First-principles data

Within r2SCAN, the (010) face of titanium germanide (Ti5Ge) (space group Cmmm) (6.4 Å slab) is found to have a work function Φ of 4.5 eV.
rubidium lithium palladium fluoride (RbLiPdF6) (space group P312) was studied in PBEsol, where its G_VRH equals 11.98 GPa, its isotropic Young's modulus in the Voigt–Reuss–Hill (VRH) scheme equals 31.27 GPa, its elastic stiffness constant C11 equals 42.82 GPa, its elastic stiffness constant C12 equals 18.27 GPa and its elastic stiffness constant C13 equals 18.43 GPa.
Zn substituting for In in Fr2AgInCl6 (space group Fm-3m) (1 in 4) was studied in r2SCAN (remark: doubtful), where its cell spin magnetic moment equals 0.250 Bohr magnetons and its largest local magnetic moment (spin contribution) equals 0.033 Bohr magnetons.
Zr3Rb6S2F16 (space group P1) (near configuration) was studied in HSE06, where its theoretical largest energy gap near the Fermi level equals 3.961 eV and its theoretical energy gap between occupied and unoccupied states equals 3.961 eV.
Within r2SCAN, a neutral Ru_{I} center (site 2 of 5) in yttrium ruthenium iodide (Y6RuI10) (space group P-1) (supercell size: 34 atoms, reference: pure elements) is found to have a formation energy E_f of 4.5 eV.
magnesium vanadium oxide (Mg5VO6) (space group C2/m) was studied in r2SCAN, where its average volume per atom equals 9 Å^3/atom.
Within WC, the (001) surface of BaPd4Ge4 (space group I4/m) (9.5 Å film) is found to have a theoretical VBM–CBM gap of 0.0 eV.
A Zn_{As} center (next to 6 Zr) in Zr3HfSb2As2 (space group P3m1) (on 1 of 8 sublattice sites) was studied in LDA (remark: doubtful: it includes the strain energy of another functional's geometry), where its substitution energy equals 2.8 eV.
A neutral Fe vacancy in LuFe2Si2 (space group I4/mmm) (25-atom cell) was studied in r2SCAN (remark: doubtful), where its mean outward NN displacement Δr around the defect equals -0.236 Å and its largest atomic shift in the host crystal equals 0.238 Å.
A neutral Sb_{Au} center in lanthanum gold antimonide (La2AuSb4) (space group P-4m2) (28-atom host supercell) was studied in HSE06, where its near-Fermi-level density of states (DOS, window half-width ≈ 0.4 eV) equals 0.302 states/eV per atom.
Y4N2S2Se (space group C2/m) was studied in RS-DDH, where its theoretical largest energy gap near the Fermi level equals 2.477 eV and its theoretical energy gap between occupied and unoccupied states equals 2.477 eV.
Within r²SCAN+D3(BJ)-ATM, a Nb_{Si} center (site 2 of 5) in 15R-silicon carbide (on 1 of 20 sublattice sites) is found to have a substitution energy of 3.5 eV.
Within rMS-RPBEl, hafnium nickel silicide (Hf4NiSi) (space group P4/mcc) is found to have a near-Fermi-level density of states (DOS, window half-width ≈ 0.4 eV) of 0.941 states/eV per atom.
Within MS1, the (110) face of yttrium neptunium antimonide (YNpSb2) (space group P4/mmm) (6.1 Å slab) is found to have a γ_surf of 0.6 J/m2.
A P_{Se} center (next to 4 Zn) in Zn7CdS6Se2 (space group P1) (on 1 of 4 sublattice sites) was studied in r2SCAN, where its substitution energy equals 2.2 eV.
Within PBEsol, NbPt2 intermetallic (space group Immm) is found to have a near-Fermi-level density of states (DOS, window half-width ≈ 0.4 eV) of 0.547 states/eV per atom.